Computed values

| Formula | Symmetry | Case | Method | Remark | Result |
|---|---|---|---|---|---|
| ZnInGaO4 | R3m, rhombohedral | N_{O}, Wyckoff 3a site, 3-fold coordinated by Ga, mean neighbour distance 1.91 Å | HSE06 | a charge may not be stable; not checked against measurements | highest stable charge state 1 e |
| 4H-SiC | - | Va_{C}–P_{C} complex, 4H polytype, charge +2, spin 1/2, on the quasi-cubic site of C and the quasi-cubic site of C, about C1 symmetry, nucleus: P with 4 Si at 2.16 to 2.21 Å, part of the defect, 3.56 Å from the atom with the most spin | PBEsol on HSE06 geometries | the isotropic part lacks core polarization; in a test radical the isotropic part was over 25% off the all-electron value | isotropic hfcc a(³¹P) 4.70 MHz; b(³¹P) (A∥ = a + 2b) 5.17 MHz |
| the aqueous cleavage of the Si-O bond of Si(NH2)2(OH)-OSiH3 (a cluster model of silicon oxynitride) by F⁻ | - | 3 further explicit waters, etchant at 1 mol/L, associative path | r2SCAN-D4/SMD//B3LYP-D4 | this method missed its lab check | Gibbs free energy barrier at 25 °C (largest rise from the reactants or any preceding minimum) 56.2 kJ/mol; base-10 logarithm of the per-bond Eyring rate in s⁻¹ at 25 °C and an etchant concentration of 1 mol L⁻¹ 2.9 |
| vacancy-compensated Ca-doped Hf0.5Zr0.5O2 in the antipolar Pbca structure, 3.12% Ca on cation sites, 1.56% V_O on O sites | - | lattice-matched to the polar phase's (111) plane under -2% biaxial strain, own minimum-energy orientation, cation disorder from a single Zr16Hf15CaO63 SQS | r2SCAN | not checked against measurements | shortest axis of the pseudocubic unit cell 5.002 Å; pseudocubic lattice parameter b_pc, with a_pc ≤ b_pc ≤ c_pc 5.070 Å; longest pseudocubic lattice constant 5.221 Å |
| Ge | Fd-3m, cubic | Cu_i at the 30° Shockley partial, Burgers vector 1/6⟨112⟩, line along ⟨110⟩, glide plane (111), core structure: glide set, with its core atoms paired along the line, one defect per 16.1 Å of line | HSE06 on r2SCAN geometries | not checked against measurements; an electronic state is unsure | thermodynamically stable defect charge state at the core, midgap Fermi level -1 e; ground-state charge of the defect in bulk material away from the dislocation, E_F at the middle of the band gap 1 e; core-site defect level (+1/-1) above bulk E_v 0.31 eV |
| gaseous SiBr(OMe)2 | - | name: bromodimethoxosilicon | binary-encounter-Bethe (BEB) theory on Hartree-Fock orbitals with an ωB97M-V threshold | not checked against measurements | electron-impact total ionization cross section (TICS) at 8 eV 0.00370 Å²; electron-impact total ionization cross section (TICS) at 10 eV 0.267 Å²; electron-impact total ionization cross section (TICS) at 12 eV 0.632 Å²; electron-impact total ionization cross section (TICS) at 15 eV 2.07 Å²; electron-impact total ionization cross section (TICS) at 20 eV 5.07 Å²; electron-impact total ionization cross section (TICS) at 30 eV 9.76 Å² |
| clean TiN(100) | - | reaction Ru(dmbd)(CO)3 → Ru(CO)3* + dmbd* (Ru(dmbd)(CO)3 = tricarbonyl(2,3-dimethylbutadiene)ruthenium) at a full inhibitor layer of aniline (bound by aniline → C6H6N* + ½ H2; 4.5 per nm²), A = 1.78 nm², P = 10 Pa | transition-state theory on r2SCAN+rVV10 | not checked against measurements; from a constrained structure, not a true saddle; its electronic state is in doubt; the final products' energy is unknown; the inhibitors move aside, over an unknown barrier; with estimated vibrations | log10(net TOF / s⁻¹) at 150 °C, without competing reactions -68.9; log10(net TOF / s⁻¹) at 250 °C, without competing reactions -56.4; log10(net TOF / s⁻¹) at 350 °C, without competing reactions -47.9 |
| amorphous Al2O3 surface with an OH density of 7.2 nm⁻² | - | MoCl5 adsorbed on a full inhibitor layer of isopropanol (bound by iPrOH + OH* → C3H7O* + H2O; 3.6 per nm²), less one molecule per cell,, A = 1.11 nm², P = 10 Pa | transition-state theory on r2SCAN+rVV10 | not checked against measurements; one patch of a glass that a learned potential made; the slab has a lower form; with estimated vibrations | log10 of the fractional coverage of physisorbed or chemisorbed intact molecules in equilibrium with the gas at 400 °C, not counting reactions -8.5 |
| interfacial Th in the Ir(111)/bcc-Ta(110) coincidence-lattice supercell | - | areal solute density 1/0.77 nm⁻², commensurate 6:5 surface cells, θ = 19.5°, ε(Ta) = 0.8%, -1.3% | r2SCAN | this method missed its lab check; an idealized interface, with no sites tried inside the Ta; the conductor would break within itself first | free-surface minus interface segregation energy per solute atom (Rice-Wang, negative = embrittling), with the solute on the Ta fracture surface -0.23 eV; change in work of separation per unit area (solute on the Ta fracture surface) -0.05 J/m² |
| an extra H atom in amorphous Ni50Zr50 | - | in one cell, at the highest saddle of the easiest endless path, with nearby atoms Ni 1.65, Zr 2.06, Zr 2.08, Zr 2.14 Å away | r2SCAN | a learned potential made the glass | Bader charge Q_B of hydrogen -0.61 e; approximate partial volume of H 2.6 Å³; max. displacement u_max of the host atoms (reached by Zr) 0.10 Å |
| SiH3SiH2 bound to the Si-terminated (210) face of HfSi (unit cell with b < c < a) | - | - | r2SCAN+rVV10//rev-vdW-DF2 | the same calculation in rev-vdW-DF2 missed its lab check | E_form using SiH4 gas and H2 gas as references -1.98 eV |
| non-crystalline SiO2 carrying 4.1 Si-CH3 moieties per nm² | - | etch step (*O)3Si(CH3) + HF(g) + HF(g) → (*O)3SiF + CH4(g) + HF(g) (HF replacing CH3, with a second HF as the proton's relay), reaction site: Si, initial bonds to O: 1.61, 1.64 and 1.66 Å, to C: 1.84 Å, bond broken: 1.84 Å, cell area: 1.45 nm² | transition-state theory on HSE06-D3(BJ)//r2SCAN+rVV10 with a ωB97M-V cluster correction | r2SCAN+rVV10 missed its lab check on barriers; a higher saddle may lie on the way; may include the release of crowding strain; one patch of a glass that a learned potential made; one site of one small amorphous model | log₁₀ of the surface reaction rate constant k (s⁻¹) from the adsorbed state at 25 °C -30.1; log₁₀ of the surface reaction rate constant k (s⁻¹) from the adsorbed state at 250 °C -12.4; log₁₀ of the surface reaction rate constant k (s⁻¹) from the adsorbed state at 600 °C -3.1 |
| amorphous Ga-Zn oxide (Ga:Zn = 1:2) | - | O atom (neighbours Ga at 1.87 Å (which has 4 O), Zn at 1.93 Å (4 O), Zn at 2.00 Å (5 O), Zn at 2.01 Å (4 O)), defect-free, quenched sample 2 | LAK ΔSCF on r2SCAN geometries | not checked against measurements; a learned potential made the glass | O 1s core-level shift (CLS) from the mean O binding energy in the pristine film -0.04 eV |
| SiH2Cl adsorbate on Ir(111) | - | - | RPBE//rev-vdW-DF2 | the same calculation in rev-vdW-DF2 missed its lab check | formation energy E_f with respect to gaseous SiH4, HCl and H2 -1.49 eV |
| product complex (PC) for the ligand exchange SiF4(g) + AlH(CH3)2(g) → SiHF3(g) + Al(CH3)2F(g) | - | 2S+1 = 1 | r2SCAN-D4//ωB97X-D3(BJ) | not checked against measurements | relative enthalpy ΔH at 298 K (isolated reactants taken as zero) -93.2 kJ/mol |
| gas-phase dissociative ionization e⁻ + GaMe2Ph → GaMe2⁺ + Ph + 2 e⁻ | - | - | r2SCAN-D4//ωB97X-D3(BJ) | not checked against measurements | thermochemical threshold at 0 K 9.46 eV |
| [Fe(C4H5O6)(H2O)4]²⁺ dissolved in water | - | octahedral, sextet, ligand bound by 1 alcohol OH and 1 carboxyl O, protonated at alcohol O, carboxyl O and coordinated alcohol O; ligand, in any protonation state: L-tartrate | ωB97M-V/SMD//B3LYP-D4 with no outer waters | - | Fe–O(carboxyl) Wiberg bond index 0.45; Wiberg bond order from Fe to the ligand's alcohol OH 0.20; lowest Fe–O(H2O) WBI 0.23; maximum Fe–OH₂ Wiberg bond index 0.26 |
| Al4Ca | I4/mmm, tetragonal | 0.2 atomic percent excess aluminum | RPBE + transition-state theory with r2SCAN vibrations | the same calculation in r2SCAN missed its lab check on diffusion in compounds; a lower path may exist | activation energy for net-transport (non-tracer) diffusion of Ca along the c axis at 300 °C 4.90 eV; log₁₀(D_c / cm² s⁻¹) for net Ca transport at 100 °C (non-tracer) -60.3; log₁₀(D_c / cm² s⁻¹) for net Ca transport at 300 °C (non-tracer) -37.2; log₁₀(D_c / cm² s⁻¹) for net Ca transport at 400 °C (non-tracer) -30.8 |
| neutral Ge–Si bond hydrolysis in Ge(OH)3–SiH3 (SiGe cluster model) in water | - | 3 additional explicit water molecules, pure water, associative mechanism | ωB97M-V/SMD//B3LYP-D4 | this method missed its lab check | electronic complexation energy (reactant complex minus separated reactants) -36.5 kJ/mol; relative electronic energy of TS1 (Ge–O formation and 2 H transfers, separated reactants taken as zero) 33.1 kJ/mol; electronic energy of the first intermediate (adduct) relative to the separated reactants 26.2 kJ/mol; electronic energy change from the isolated reactants to transition state 2 (Ge-Si bond dissociation) 125.5 kJ/mol; electronic energy of the second intermediate (bond cleaved, new group on the central atom) relative to the separated reactants 119.7 kJ/mol; electronic energy of TS3 (2 H transfers) relative to the separated reactants 125.1 kJ/mol |
| Ni3Bi2Se2 | C2/m, monoclinic | DFT structure at the r2SCAN level, a axis longest and c shortest | r2SCAN | - | average Fermi velocity 5.98 ×10⁵ m/s |
| restructured a-Si3N4 with NH2 and NH groups after substituting Br for 3.4 NH2 groups per nm² | - | periodic surface cell, 1.16 nm² in area | HSE06//r2SCAN+rVV10 | a rebuilt layer, which a real surface needn't reach; one patch of a glass that a learned potential made | valence band maximum of the slab's upper half relative to vacuum -6.81 eV; E_CBM − E_vac for the slab's top half -1.49 eV |
| monoclinic HfO2 | P21/c | Ba on Hf's site, net spin 1 μB at charge -1 and 0 μB at charge -2 | r2SCAN | one charge is never the lowest (negative U); the host also self-traps holes; such barriers missed their lab check, and real ones can be far lower | Marcus-theory energy barrier to hole capture, initial charge -2 0.01 eV |
| 5-layer stack of WSe2 in AbA CaC BcB AbA BaB stacking | - | site letters run upward through the stack, cations lowercase and anions uppercase | LDA | not checked against measurements | Δz between the facing atomic planes of layers 1 and 2 (bottom layer = 1) 3.081 Å; Δz between the facing atomic planes of layers 2 and 3 (bottom layer = 1) 3.087 Å; Δz between the facing atomic planes of layers 3 and 4 (bottom layer = 1) 3.090 Å; Δz between the facing atomic planes of layers 4 and 5 (bottom layer = 1) 3.066 Å |
| gas-phase dissociation AsH2(OtBu) → AsH(OtBu) + H | - | - | r2SCAN-D4//ωB97X-D3(BJ) | not checked against measurements | bond dissociation energy at 0 K 2.79 eV |
| diamond cubic Si | Fd-3m, cubic | C_{i}–C_{Si} complex, Q = 0 e, point symmetry -42m (D_2d) | RPBE at r2SCAN's lattice | the ground state's spin is unsure | length of the defect's C-C bond from a single-k-point calculation in a supercell of 64 sites 1.429 Å |
| perovskite CaTiO3 with 1 Ti substituting for Ca and 1 Ca vacancy per 8 formula units | - | most favorable arrangement found, no external stress | PBEsol | not checked against measurements | energy relative to 0.75 perovskite CaTiO3 + 0.375 rutile TiO2 155.7 meV per formula unit |
| wet-etch reaction in which aqueous F⁻ breaks the Ge-H bond of a GeH(SiH3)(OH)-H cluster modeling SiGe | - | 3 extra explicit H2O, [etchant] = 1 M, associative pathway | DLPNO-CCSD(T)/CBS//B3LYP-D4 plus ωB97M-V/SMD solvation | this method missed its lab check; rough, as its top isn't a saddle; ωB97M-V's barriers for Ge and SiGe are far above those from measured etch rates | Gibbs free energy barrier at 25 °C (largest rise from the reactants or any preceding minimum) 165.1 kJ/mol; base-10 logarithm of the per-bond Eyring rate in s⁻¹ at 25 °C and an etchant concentration of 1 mol L⁻¹ -16.1 |
| amorphous multicomponent oxide with In, Ga and Zn cations in a mole ratio of 1:1:2 | - | O atom (bonded to 3 In and 1 Zn; 3.08 Å from the defect) at an O vacancy holding one H (charge -1; as H on metal; the missing O was bonded to 1 In and 2 Zn; nearest metals Zn at 1.9 Å, Zn at 2.3 Å, Zn at 2.9 Å, In at 2.9 Å and Zn at 3.3 Å) | HSE06 on r2SCAN geometries | such values missed their lab check; a learned potential made the glass; it may ionize in a larger cell; metals trap two of the electrons, and in HSE06 such forms are almost never as stable as charge +1; includes a lasting rearrangement of the glass | nuclear quadrupole coupling constant C_Q of ¹⁷O -2.54 MHz |
| m-ZrO2 (space group P21/c) with substitutional Al at 6.25% and Ge at 3.12% of cation sites plus charge-compensating vacancies at 1.56% of O sites | - | fully relaxed Zr29Al2GeO63 supercell, one special quasi-random structure | r2SCAN+rVV10 | - | ε_r^S (static, mean) 19.4; lowest principal clamped static permittivity ε^S 16.8; intermediate principal static dielectric constant (strain-clamped) 19.7; maximum principal static dielectric constant, strain-clamped 21.7 |
| amorphous In-Ga-Zn oxide (In:Ga:Zn = 4:2:3) | - | In atom (neighbours O at 2.12, 2.22, 2.23, 2.24 and 2.60 Å; H at 1.87 Å; nearest metal Zn at 3.36 Å; 1.87 Å from the defect) at interstitial H (charge -1; as H on metal; nearest metals In at 1.9 Å, In at 1.9 Å, Zn at 3.5 Å, Zn at 3.5 Å and In at 3.6 Å) | LAK on r2SCAN geometries | such values missed their lab check, which had only other elements; a learned potential made the glass; usually not the lowest form at this charge; includes a lasting rearrangement of the glass | quadrupole coupling constant C_Q of ¹¹⁵In -172 MHz; η (EFG) 0.56 |
| free-standing hexagonal BN monolayer with one B atom replaced by Be | - | - | dielectric-dependent range-separated hybrid r2SCAN | the conduction band edge is a weakly bound state; such values missed their lab check | (0/1-) acceptor level below the conduction band 5.33 eV |
| gaseous RhCp | - | - | ωB97X-D3(BJ) | - | dipole moment μ 1.63 D |